DFT results

[DFT-PBEsol] osbornite (TiN): electronic DOS in a window of about ±0.2 eV centered on the Fermi energy = 0.403 states/eV per atom, average Fermi velocity = 7.338 10⁵ m/s
[DFT-PBE] SnGeO4(100) surface [No. 31], 6.2 Å thick layer: CBM depth below vacuum = 6.4 eV
[SevenNet-0 (machine-learned potential)] CoCuSi2(010) surface [No. 26], 11.5 Å thick layer: specific surface energy = 1.4 J/m²
[PET-OMAD-S (machine-learned potential)] GaSbP6 [R3m]: wavenumber of the lowest-lying optical phonon at the Brillouin zone centre (negative if imaginary) = 86.34 cm^-1